[HSE06] α-Al2O3 (R-3c), interstitial W, charge +1, spin 1/2, about Ci symmetry, nucleus: Al with 6 O at 1.83 to 1.98 Å, 3.68 Å from the atom with the most spin, mean of 2 alike (remark: the sign means little, as η is near 1): e²qQ/h of ²⁷Al = -2.98 MHz, electric field gradient asymmetry parameter = 0.95